Simulation summary

Compound & System & Theory & Remark & Shortest pseudocubic lattice parameter [angstrom] & Intermediate pseudocubic lattice constant [angstrom] & Longest pseudocubic lattice parameter [angstrom] \\
\hline
m-phase Hf$_{0.5}$Zr$_{0.5}$O$_2$ with P21/c symmetry & polar-phase (001) in-plane lattice, ε$_∥$ = +2%, this phase in its lowest-energy epitaxial orientation, single quasirandom Hf$_{16}$Zr$_{16}$O$_{64}$ supercell & LDA & not checked against measurements & 5.091 & 5.097 & 5.302 \\
monoclinic (P21/c) HfO2 with Se on 6.25% of the anion sites & supercell of Hf$_{32}$O$_{60}$Se$_4$, σ$_{ij}$ = 0 for all components & LDA & not checked against measurements & 5.188 & 5.198 & 5.228 \\